[r2SCAN] GaAl3P4 (P-43m), interstitial Na, an ordered alloy: closest sodium–gallium distance, charge state +1 = 2.54 Å